Simulation summary

[PBEsol] the Σ19 (532)[-111] symmetric tilt grain boundary in fcc Ir (remark: not checked against measurements): separation work = 4.86 J/m2
[RPBE] Σ11 (110) twist grain boundary in fcc Al (remark: not checked against measurements; the cut leaves faces that lie above the crystal's plain ones): separation work = 1.40 J/m2
[r²SCAN] (110) twin boundary in B20 CoSi (remark: not checked against measurements; r2SCAN probably overstates its magnetism; a lower structure may exist; the cut leaves faces that lie above the crystal's plain ones): separation work = 3.67 J/m2
[RPBE] Σ33 (714)[11-2] symmetric tilt grain boundary in rock-salt TiN (remark: not checked against measurements): separation work = 1.97 J/m2
[RPBE] Σ19 (331)[1-10] symmetric tilt grain boundary in fluorite NiSi2 (remark: not checked against measurements): separation work = 1.42 J/m2
[PBEsol] (33-62) twin in TaN (WC prototype) (remark: not checked against measurements; the cut leaves faces that lie above the crystal's plain ones): separation work = 4.78 J/m2
[PBEsol] Σ33 [1-10](118) symmetrical tilt grain boundary in body-centered cubic molybdenum (remark: not checked against measurements): separation work = 5.20 J/m2
[PBEsol] Σ83 (119)[1-10] symmetric tilt grain boundary in fluorite CoSi2 (remark: not checked against measurements; may include another fault beside the boundary; a lower structure may exist; may not be converged): separation work = 4.01 J/m2
[r²SCAN] the Σ17 (410)[001] symmetric tilt grain boundary in bcc Ta (remark: not checked against measurements): separation work = 4.06 J/m2
[RPBE] (21-32) twin in TiB2 (AlB2 prototype) (remark: not checked against measurements): separation work = 3.46 J/m2
[r²SCAN] Σ3 [1-10] asymmetric tilt CSL boundary joining the (771) and (113) planes in diamond-cubic silicon (remark: not checked against measurements; may not be converged): separation work = 2.91 J/m2
[PBEsol] the Σ3 (55-1)/(117)[1-10] asymmetric tilt grain boundary in bcc W (remark: not checked against measurements): separation work = 6.08 J/m2
[PBEsol] 7 B/nm² at the interface of two hcp Ru(0001) crystals, bottom-to-top order, close-packed directions parallel (remark: the same calculation in r2SCAN missed its lab check; an idealized interface): work of separation W_sep at the weakest plane = 5.54 J/m2
[r²SCAN] Σ = 33 (225)[1-10] symmetrical tilt GB in CsCl-type NiAl (remark: not checked against measurements; a lower structure may exist; may depend on the cell's size): separation work = 3.58 J/m2
[r²SCAN] the Σ13 (431)[-111] symmetric tilt grain boundary in rock-salt MgO (remark: not checked against measurements): separation work = 1.85 J/m2
[r²SCAN] (21-32) TB in h.c.p. Re (remark: not checked against measurements): separation work = 5.93 J/m2
[HSE06] Σ43 (335)[1-10] symmetric tilt grain boundary in diamond-cubic Ge (remark: not checked against measurements; may depend on the cell's size): separation work = 1.97 J/m2
[r²SCAN] Σ3 (110)/(114)[1-10] asymmetric tilt grain boundary in L12 Al3Sc (remark: not checked against measurements; a lower structure may exist): separation work = 2.47 J/m2
[PBEsol] Σ41 (540)[001] symmetric tilt grain boundary in CsCl-type RuAl (remark: not checked against measurements; a lower structure may exist; may depend on the cell's size): separation work = 3.96 J/m2
[r²SCAN] Σ17(530)[001] STGB in fcc Au (remark: not checked against measurements): separation work = 1.82 J/m2
[r²SCAN] the (10-13) twin boundary in WC-type MoP (remark: not checked against measurements): separation work = 3.49 J/m2
[PBEsol] 6.7 O atoms per nm² between two CsCl-type RuSi(110) crystals, bottom-to-top order, close-packed directions parallel (remark: the same calculation in r2SCAN missed its lab check; an idealized interface; the parted faces rebuild; a lower structure may exist): work of separation W_sep at the weakest plane = 2.37 J/m2
[r²SCAN] interface between two C40 NbSi2(0001) slabs with 3.3 interfacial O atoms per nm², bottom-to-top order, close-packed directions parallel (remark: this method missed its lab check; an idealized interface; the parted faces rebuild; it has moments that may be an artifact; a lower structure may exist): work of separation W_sep at the weakest plane = 3.02 J/m2
[r²SCAN] (311) TB in C54 TiSi2, axes ordered a < b < c (remark: not checked against measurements): separation work = 2.75 J/m2
[r²SCAN] the Σ39 (752)[-111] symmetric tilt grain boundary in fcc Cu (remark: not checked against measurements): separation work = 2.78 J/m2
[r²SCAN] hcp Ru(0001) / 7.1 Cl atoms per nm² / fcc Rh(111) junction, listed bottom to top, strain ≤ 0.3%, close-packed rows parallel (remark: this method missed its lab check; an idealized interface; it has moments that may be an artifact): work of separation W_sep at the weakest plane = 1.34 J/m2
[RPBE] face-centred cubic Rh(111) / O / face-centred cubic Rh(111) stack with O at 7.1 × 10¹⁴ cm⁻², stack given from the bottom upwards, close-packed rows parallel, two leads in alignment (remark: the same calculation in r2SCAN missed its lab check; an idealized interface; a lower structure may exist): work of separation W_sep at the weakest plane = 1.58 J/m2
[PBEsol] (314) twin boundary in WSi2 with the C11b structure (remark: not checked against measurements): separation work = 3.51 J/m2
[RPBE] CSL Σ5 symmetric tilt grain boundary on (210), tilt axis [001], in fcc Ag (remark: not checked against measurements): separation work = 0.93 J/m2
[r²SCAN] Σ3 [1-10] (77-2)/(1 1 10) asymmetrical tilt grain boundary in bcc niobium (remark: not checked against measurements): separation work = 4.02 J/m2
[PBEsol] the C40 VSi2(0001) / 7 F atoms per nm² / C40 VSi2(0001) junction, listed from the bottom up, close-packed rows parallel (remark: the same calculation in r2SCAN missed its lab check; an idealized interface; a lower structure may exist): work of separation W_sep at the weakest plane = 1.67 J/m2
[r²SCAN] the (-211) twin boundary in monoclinic ZrO2 (remark: not checked against measurements; a lower structure may exist): separation work = 1.50 J/m2